When gaseous SnCl2(SMe2) (name: dichloro(dimethyl sulfide)tin) is calculated with r2SCAN-D4//ωB97X-D3(BJ) (remark: not checked against measurements), the vertical ionisation energy (VIE) is 8.62 eV, the adiabatic IE is 8.32 eV, the AEA to a weakly bound anionic complex of fragments is 1.09 eV and the vertical detachment energy (VDE) of the anion as a loosely bound fragment complex is 2.06 eV.
When gaseous SnMe(OMe)3 (name: trimethoxo(methyl)tin) is calculated with ωB97M-V//ωB97X-D3(BJ) (remark: not checked against measurements), the vertical ionisation energy (VIE) is 9.85 eV, the adiabatic IE is 8.96 eV, the EA_ad is 0.59 eV and the vertical detachment energy of the anion is 2.27 eV.
When gaseous Mo(C2H4)(CO)3 (name: tricarbonyl(ethylene)molybdenum) is calculated with B2GP-PLYP-D3(BJ)//ωB97X-D3(BJ) (remark: not checked against measurements), the vertical ionisation energy (VIE) is 7.98 eV, the adiabatic IE is 7.74 eV, the vertical electron affinity is 1.33 eV, the EA_ad is 1.59 eV and the vertical detachment energy of the anion is 1.94 eV.
When gaseous Cu(PH3) (name: (phosphine)copper) is calculated with r2SCAN-D4//ωB97X-D3(BJ) (remark: not checked against measurements), the vertical ionisation energy (VIE) is 6.22 eV, the adiabatic IE is 6.11 eV, the vertical electron affinity is 0.39 eV, the AEA to a weakly bound anionic complex of fragments is 0.70 eV and the vertical detachment energy (VDE) of the anion as a loosely bound fragment complex is 1.40 eV.